amorphous InGaZnO4 (a-InGaZnO4), Zn atom (neighbours O at 1.97, 2.06, 2.07, 2.15 and 2.30 Å; H at 2.00 Å; nearest metal Zn at 2.73 Å; 2.0 Å from the defect) at interstitial H (charge 0; as H on metal; nearest metals Zn at 1.7 Å, Zn at 2.0 Å, Ga at 2.7 Å, Zn at 2.9 Å and In at 3.2 Å)
functional: HSE06 on r2SCAN geometries
remark: a learned potential made the glass; the isotropic part lacks core polarization; this form is never the stable one in HSE06
isotropic ⁶⁷Zn hyperfine coupling: -19.6 MHz
principal ⁶⁷Zn hyperfine value (smallest in size): -12.6 MHz
principal ⁶⁷Zn hyperfine value (middle in size): -22.9 MHz
principal ⁶⁷Zn hyperfine value (largest in size): -23.4 MHz